| Formula | Space group | System | Functional | Remark | Result |
|---|---|---|---|---|---|
| cubic intermetallic HfPdCuIn | F-43m | under biaxial strain of +4.5% in the (110) plane, other dimensions fixed | SevenNet-l3i5 (machine-learned potential) | without LO-TO splitting | top optical phonon 143 cm⁻¹ |
| Ta8Al | I4/mmm | - | PET-OMAD-S (machine-learned potential) | - | energy of formation -0.03 eV per atom |
| trigonal K2CoO2F | P-3m1 | - | PET-OMat-S (machine-learned potential) | - | bulk modulus 62 GPa |
| trigonal WSSe | P-3m1 | -2.4% biaxial strain parallel to (0001) | r2SCAN+D3(BJ) | - | energy relative to the unstrained cell 20.18 meV/atom; mean in-plane stress, positive in tension -7.209 GPa |
| monoclinic Pb4Sn2SeSTe4 | Cm | - | HSE06 | - | calculated band gap 0.61 eV |
| orthorhombic CSe | Pnma | at p = 1 GPa | HSE06+D3 | without LO-TO splitting | top optical phonon 1101 cm⁻¹ |
| orthorhombic intermetallic HfZr2Ag | Cmmm | - | mBEEF | - | volume 21.0 Å³ per atom |
| MnCoRuSn | Pmmm | - | HSE06 | - | density of states within about 0.2 eV of the Fermi level 0.406 states/eV per atom; spin polarisation near the Fermi level -26.55 %; largest spin moment on one atom 4.199 μB |
| rhombohedral AgAuTlBiCl6 | R3 | - | SG4 | doubtful: it includes the strain energy of another functional's geometry | energy of mixing from Ag2TlBiCl6 and Au2TlBiCl6 in the R3 structure 6.777 meV/atom |
| tetragonal hafnium germanide (Hf2Ge) | I4/mcm | -0.5% uniaxial deformation along [110] | r2SCAN+SOC | - | volume 19.1 Å³ per atom |
| orthorhombic intermetallic TiGa | Cmcm | - | HSE06 | - | volume 15.9 Å³ per atom |
| trigonal lithium strontium copper fluoride (LiSrCuF6) | P312 | uniaxial [1-100] strain of +2.25%, laterally clamped | HSE06 | - | calculated band gap 4.17 eV |